Calculated properties

Task: estimate the HSE06 on r2SCAN geometries result for an O atom (bonded to 1 Ga and 3 Zn; 3.79 Å from the defect) at interstitial H (charge -1; as a hydroxyl; nearest metals Zn at 2.4 Å, Zn at 2.5 Å, Ga at 2.8 Å, Ga at 2.9 Å and Zn at 2.9 Å) in amorphous In-Ga-Zn oxide (In:Ga:Zn = 1:3:6) (remark: such values missed their lab check; a learned potential made the glass; it may ionize in a larger cell; metals trap two of the electrons, and in HSE06 such forms are almost never as stable as charge +1).
Answer: ¹⁷O quadrupole coupling C_Q (eQV_zz/h) -2.13 MHz

Task: estimate the ωB97M-V/SMD//B3LYP-D4 with no outer waters result for the aqueous conversion of [CdF(OH)(H2O)3] (distorted trigonal bipyramidal, singlet) to [CdF(OH)(H2O)] (T-shaped, singlet) (balanced by liquid water) (remark: not checked against measurements; a structure keeps a stray imaginary mode).
Answer: standard Gibbs energy difference (products − reactants) at 25 °C 12.5 kJ mol⁻¹

Task: estimate the r2SCAN+rVV10 result for an individual Cu ad-atom on Cu(111) whose topmost layer has one in four atoms replaced by Au (remark: not checked against measurements; the added element's arrangement is assumed).
Answer: minimum activation energy for surface diffusion by hopping 0.284 eV

Q: What does rev-vdW-DF2//r2SCAN+rVV10 give for the reaction O-H* + MoO2Cl2 → O-MoO2Cl* + HCl at a full inhibitor layer of acetic acid (bound by AcOH + OH* → C2H3O2* + H2O; 5.7 per nm²), less one molecule per cell, on OH-terminated wz-CoO(0001), 5.7 bridge-bonded OH per nm², a model for cobalt's native oxide (cell footprint 1.40 nm²) (remark: not checked against measurements; a higher saddle may lie on the way; this method nearly closes the oxide's gap)?
A: The transition-state level, with the zero of energy at the separated reactants is -0.87 eV, the barrier height measured from the adsorbed state is 0.75 eV and the ΔE‡ shift of the TS level by the inhibitor (inhibited − uninhibited, best site on each) is 0.40 eV.